Calculated properties

Fe6MgP4 in P-6m2; vdW-DF-C09; near-Fermi-level density of states (DOS, window half-width ≈ 0.4 eV): 1.036 states/eV per atom
CuIr2Ti in P4/mmm, neutral missing Ir atom (v_Ir), 32-atom simulation cell; HSEsol; near-Fermi-level density of states (DOS, window half-width ≈ 0.4 eV): 0.541 states/eV per atom
Ti3SiC in Cmcm, Mo substituting for Ti (14-fold site), 1 in 18; HISS; near-Fermi-level density of states (DOS, window half-width ≈ 0.4 eV): 0.386 states/eV per atom
Bi2Pd9Hf in P4/mmm, neutral missing Pd atom (v_Pd) (site 2 of 4), 24-atom simulation cell; optPBE-vdW; near-Fermi-level density of states (DOS, window half-width ≈ 0.4 eV): 0.476 states/eV per atom
RuBi2O6 in C2/m, Ge substituting for Bi (8-fold site), 1 in 8; HSE06 hybrid DFT; near-Fermi-level density of states (DOS, window half-width ≈ 0.4 eV): 0.080 states/eV per atom
ScY3La3Se8 in R-3m, neutral Y antisite on the La site (Y_La), 30-atom simulation cell; HSEsol; near-Fermi-level density of states (DOS, window half-width ≈ 0.4 eV): 0.410 states/eV per atom
CrRu3 in Imm2, neutral Cr vacancy, 36-atom cell; r2SCAN+rVV10; near-Fermi-level density of states (DOS, window half-width ≈ 0.4 eV): 0.928 states/eV per atom
AuLaAs in P3m1, neutral C interstitial (C_i), 27-atom simulation cell; HSE06 hybrid DFT; near-Fermi-level density of states (DOS, window half-width ≈ 0.4 eV): 0.317 states/eV per atom